Calculated properties

We ran r2SCAN-D4//ωB97X-D3(BJ) on the gas-phase abstraction SiH4 + Br → SiH3 + HBr and found that its reaction enthalpy at 298 K is 2.1 kJ/mol.

We ran B2GP-PLYP-D3(BJ)//ωB97X-D3(BJ) on the gas-phase dissociation GeH2(iBu) → GeH(iBu) + H (remark: not checked against measurements) and found that its bond dissociation energy at 0 K is 2.34 eV.

We ran DFT-r2SCAN on a Si dangling bond (backed by three O) near the interface of SiO2 on Si0.75Ge0.25(110) strained to Si (4.3 Å into the amorphous SiO2 from interface 2, Fermi level at the VBM of Si0.75Ge0.25, against H2 molecules) (remark: one site in one model; not checked against measurements) and found that its formation energy from the H-passivated site (charge +1) is 1.63 eV and its formation energy from the H-passivated site (charge 0) is 1.92 eV.

When a Si atom (bonded to 2 H and 2 I, and to O of the surface) of intact adsorbed SiH2I2 on amorphous InGaZnO4 with 6.9 OH groups/nm² (coverage 0.86 per nm²) is calculated with PBEsol ΔSCF on r2SCAN+rVV10 geometries (remark: not checked against measurements; one small patch, and a learned potential made the glass; the surface is metastable, as it has a lower form; at best metastable, as a reacted form is lower), the core-level Si 2p3/2 binding-energy shift (relative to Si bonded to 2 H and 2 I in gaseous SiH2I2) is -1.13 eV.

When the gas-phase dissociative electron attachment e⁻ + BeBr2 → BeBr + Br⁻ is calculated with PBE0-D3(BJ)//ωB97X-D3(BJ) (remark: not checked against measurements), the thermochemical threshold energy at 0 K is 1.46 eV.

When one CO molecule in amorphous SiOCN (hydrogen content 11 at.%, cell composition Si40O40N18C10H14) (at one cell's lowest site, centred 3.15 Å from the nearest atom of the undisturbed glass, closest contact O to H 2.95 Å) is calculated with r2SCAN on r2SCAN+rVV10 geometries (remark: not checked against measurements; the glass is a bond-switching model; for the intact gas, which may also react with the glass), the solution energy (from the free gas, negative if bound) is -0.15 eV.

When a perovskite cell of 4 SrTiO3 units with co-substitution of 1 Sr by La and 1 Ti by Al (lowest arrangement found, (111) film at 0% biaxial strain, space group P1) is calculated with r2SCAN+rVV10 (remark: not checked against measurements; for one orientation of the dopants), the mean bond length of Al is 1.917 Å, the shortest bond of Al is 1.909 Å, the effective coordination number of Al is 6, the largest displacement of Al from its ideal site is 0.00 Å and the largest displacement of O from its ideal site is 0.32 Å.

We ran rev-vdW-DF2 on r2SCAN+rVV10 geometries on single Hf atom on freestanding pristine monolayer GaS (remark: the same calculation in r2SCAN+rVV10 missed its lab check; may not be converged; a lower state that displaces an atom of the sheet isn't counted) and found that its binding energy (at its deepest site, against the free atom, positive if bound) is 3.03 eV.

When the model's 25 Ti atoms bonded to five N and one O in the electrode in a stack of TiN(001)/a-Ta2O5/TiN(001) stack is calculated with PBEsol on r2SCAN geometries (remark: atoms' shifts narrowly missed their lab check; one small model of the interface), the mean initial-state Ti 2p binding-energy shift (relative to the mean line inside the electrode) is 0.14 eV, the lowest initial-state Ti 2p binding-energy shift (relative to the mean line inside the electrode) is -0.16 eV and the highest initial-state Ti 2p binding-energy shift (relative to the mean line inside the electrode) is 0.42 eV.

When cyclo[CH2CH2CH2CHCH]/Mo3Si(110) adsorption system (Si-terminated surface) is calculated with detailed balance with unit sticking on rev-vdW-DF2 (remark: this method missed its lab check on binding energies), the log10 of the desorption rate constant in s⁻¹ (200 °C) is 9.3, the log10 of the desorption rate constant in s⁻¹ (300 °C) is 10.8 and the log10 of the desorption rate constant in s⁻¹ (400 °C) is 11.8.

We ran HSE06 on r2SCAN geometries on a Zn atom (bonded to 4 O; 3.85 Å from the defect) at interstitial H (charge -1; as a hydroxyl; nearest metals Zn at 2.3 Å, Zn at 2.4 Å, Zn at 2.5 Å, Zn at 2.7 Å and Zn at 2.9 Å) in amorphous indium-zinc oxide (1:3 In:Zn) (remark: such values missed their lab check; a learned potential made the glass; it may ionize in a larger cell; metals trap two of the electrons, and in HSE06 such forms are almost never as stable as charge +1; includes a lasting rearrangement of the glass) and found that its quadrupole coupling C_Q of ⁶⁷Zn is 24.8 MHz.

When an In–Al defect pair (In_Si–Al_Si) in Si (charge -1, spin 1/2, about C3v symmetry, nucleus: Si with 4 Si at 2.35 to 2.36 Å, 3.68 Å from the atom with the most spin, mean of 3 alike) is calculated with DFT-HSE06, the net spin on the atom (in its Voronoi cell) is 0.027 electrons, the net s spin on the atom (in its PAW sphere) is 0.002 electrons, the net p spin on the atom (in its PAW sphere) is 0.010 electrons and the net d spin on the atom (in its PAW sphere) is 0.001 electrons.

We ran ωB97M-V/SMD//B3LYP-D4 on Si–Si bond cleavage by water in the Si cluster model Si(OH)3-SiH3 in the aqueous phase (4 further explicit waters, in pure water, associative path) (remark: this method missed its lab check) and found that its electronic energy of the reactant complex relative to the separated reactants is -45.3 kJ/mol, its electronic energy of the first transition state relative to the separated reactants (Si-O forms) is -9.3 kJ/mol, its electronic energy of the intermediate relative to the separated reactants (adduct) is -10.2 kJ/mol, its electronic energy of the second transition state relative to the separated reactants (Si-Si breaks and 2 H transfers) is 37.1 kJ/mol and its electronic energy of the product complex relative to the separated reactants is -148.2 kJ/mol.

When a surface O atom (bonded to H and Si, and to Zn of the adsorbate; donating an H bond to O; level with the adsorbate-free surface's top heavy atom; one of 2 alike) beside intact adsorbed ZnCl2 on α-cristobalite SiO2(101) with 4.9 single silanols per nm² (coverage 0.61 per nm²) is calculated with PBEsol ΔSCF on r2SCAN+rVV10 geometries (remark: its lab check passed, but had no case like this), the core-level O 1s binding energy (from the vacuum level of the adsorbate-free surface, calibrated to one measured line) is 539.13 eV and the core-level O 1s binding-energy shift (relative to the substrate's own line) is 1.18 eV.

When wurtzite GaN doped with 25% Sc on the cation sites, with the dopants aligned in continuous columns along the c axis (stress-free, Ga36Sc12N48 cell, uniform polarization reversal through the layered hexagonal structure) is calculated with DFT-r2SCAN, the spontaneous polarization (half the charge switched along c) is 120.7 μC/cm².

When layered hexagonal phase of AlN containing magnesium at 8.33% and zirconium at 8.33% of the cation sites, constrained to stay flat (stress-free, one quasi-random Al40Mg4Zr4N48 cell) is calculated with r2SCAN+rVV10 (remark: not checked against measurements), the energy relative to the wurtzite phase is 149.8 meV per formula unit.

We ran harmonic transition-state theory on rev-vdW-DF2 on CH3CO(a) → CH3(a) + CO(a) on the ruthenium (10-11) surface (remark: this method missed its lab check on barriers) and found that its log10 of the forward rate constant in s⁻¹ (200 °C) is 2.8, its log10 of the forward rate constant in s⁻¹ (300 °C) is 4.7, its log10 of the forward rate constant in s⁻¹ (400 °C) is 6.0 and its log10 of the backward rate constant in s⁻¹ (300 °C, per site at unit coverages) is -1.8.

When substitutional Rh on the Si site (Rh_Si) in molybdenum silicide (MoSi2) (I4/mmm, No. 139) is calculated with LAK + defect scattering theory (remark: not checked against measurements; only the initial slope, as a whole at.% may add far less; may not be converged with the cell's size), the residual resistivity in the dilute limit (averaged over directions) is 352 μΩ cm per at.%.

We ran ωB97M-V//ωB97X-D3(BJ) on gaseous MoO2(Me-amd) (name: (N,N'-dimethylacetamidinato)dioxomolybdenum) and found that its Mo 4d share of the extra electron's orbital in the relaxed anion is 70 %, its Mo 5s share of the extra electron's orbital in the relaxed anion is 10 %, its O 2p share of the extra electron's orbital in the relaxed anion is 10 % and its root-mean-square radius of the extra electron's orbital in the relaxed anion is 1.6 Å.

We ran BEEF-vdW on rev-vdW-DF2 geometries on an ordered monolayer of the phosphonic acid C6H7O3P (R-PO(OH)2 → RPO3H* + ½ H2, R = phenyl) on bare Au(111) (4.58 molecules per nm², 2 per cell) (remark: this kind of calculation missed its lab check; such changes were mostly too negative; without the herringbone reconstruction) and found that its change in work function on coating is -1.03 eV.

We ran r2SCAN molecular dynamics on the recoil ejection of OH from the surface of aminated monoclinic HfO2(001), with 3.8 bridging NH2 and 3.8 bridging OH per nm² (kick along the outward normal to the group OH as a whole, which has 2 O-Hf bonds to the surface and whose O lies 1.69 Å below the highest atom, 1.06 nm² cell at 0 K) (remark: not checked against measurements; the threshold for a recoil of one of its atoms alone could be quite different) and found that its threshold recoil energy is 8.19 eV and its ratio of the threshold recoil energy to the frozen-atom removal energy is 1.22.

We ran DFT-r2SCAN on the I1 stacking fault on (0001) in CdS (P63mc) (under 3% tensile strain along the plane's normal, counting the work against that constant stress) (remark: not checked against measurements) and found that its fault energy is 4.8 mJ/m².

When bis(ethylcyclopentadienyl)ruthenium adsorbed on a full inhibitor layer of 1,2,4-triazole (bound by triazole + NH2* → C2H2N3* + NH3; 3.4 per nm²), less one molecule per cell, on a-Si3N4 with an areal density of 4.3 per nm² for NH2 and 4.3 per nm² for NH (1.16 nm² cell) is calculated with transition-state theory on ωB97M-V//r2SCAN+rVV10 (remark: not checked against measurements; one patch of a glass that a learned potential made; the slab has a lower form; with estimated vibrations), the Arrhenius activation energy of molecular desorption (250 °C) is 1.21 eV, the log10 of the rate constant of molecular desorption in s⁻¹ (150 °C) is 3.8, the log10 of the rate constant of molecular desorption in s⁻¹ (250 °C) is 6.6 and the log10 of the rate constant of molecular desorption in s⁻¹ (350 °C) is 8.5.

When the gas-phase dipolar dissociation e⁻ + InF3(CO) → InF3⁻ + CO⁺ + e⁻ is calculated with ωB97M-V//ωB97X-D3(BJ) (remark: not checked against measurements), the thermochemical threshold energy at 0 K is 12.21 eV.

We ran DD-PBE0 on H_i in a-In-Zn-O (In:Zn = 1:1) (remark: a learned potential made the glass; not checked against measurements) and found that its standard deviation over sites of the lowest single-hop barrier (charge +1, the proton moves to another O) is 0.29 eV.

When a freestanding 1.08-nm-thick (010)-oriented thin film of platinum silicide (PtSi) (Pnma, No. 62) (6 atomic layers, 300 K, current along [100]) is calculated with PBEsol on rescaled r2SCAN geometries (remark: not checked against measurements), the ballistic conductance per width is 5.77 G₀/nm, the ballistic conductance per cross-sectional area is 0.415 ×10¹⁵ S/m², the ratio to the bulk's ballistic conductance per area is 0.922 and the ratio to the bulk's conductivity (at the same constant relaxation time) is 0.550.

We ran PBE0-D3(BJ)/SMD//B3LYP-D4 on the reaction GeH2(GeH3)-GeH3 + H2O (Ge-Ge cleavage, aqueous, Ge cluster model) (3 further explicit waters, in pure water, direct path with no adduct) (remark: this method missed its lab check; no saddle was found, so a constrained structure stands in for it) and found that its Gibbs energy of the first transition state relative to the separated reactants (Ge-O forms and Ge-Ge breaks, 25 °C) is 172.8 kJ/mol.

We ran PBEsol on r2SCAN geometries on solute Zn atoms in titanium silicide (TiSi2) (Fddd, No. 70) (rich limits set by the pure elements or spontaneous vacancies, ignoring other compounds) (remark: the same calculation in r2SCAN missed its lab check) and found that its equilibrium activation energy of diffusion by Si vacancies, from its most stable site (Ti-rich) is 2.61 eV and its equilibrium activation energy of diffusion by Si vacancies, from its most stable site (Si-rich) is 3.61 eV.

We ran r2SCAN on r2SCAN+rVV10 geometries on a Y atom (bonded to 15 C) of gaseous tris(cyclopentadienyl)yttrium (YCp3) (isolated molecule) and found that its Bader charge of Y (ground state) is 1.94 e and its Bader charge of Y (with the core hole, counting its charge) is 1.99 e.

When the reaction Zr* + 4 F* + 3 CH4(g) → Zr vacancy + ZrF(CH3)3(g) + 3 HF(g) at a top Zr atom (originally bonded to 6 F) on β-phase ZrF4(100) (1.54 nm² cell) is calculated with r2SCAN+rVV10 (remark: this method missed its lab check on which materials etch), the overall reaction energy per atom removed is 10.89 eV.

We ran r2SCAN with semicore states on an O atom (bonded to 3 In and 1 Zn at 1.98 to 2.59 Å) in amorphous indium gallium zinc oxide with an atomic ratio of In:Ga:Zn = 3:1:2 (defect-free, quenched sample 2) (remark: such values missed their lab check; a learned potential made the glass) and found that its quadrupole coupling C_Q of ¹⁷O is 1.69 MHz.

When interfacial Cu in the Ru(0001)/bcc-Ta(110) coincidence-lattice supercell (one solute atom per 0.76 nm², matched at 6:5 surface cells, rotated by 19.5°, Ta strained by 0.2% and -1.8%) is calculated with DFT-PBEsol (remark: not checked against measurements; an idealized interface, with no sites tried inside the Ta), the segregation energy from a substitutional site in bulk Ru (negative if bound) (most stable site) is -0.54 eV.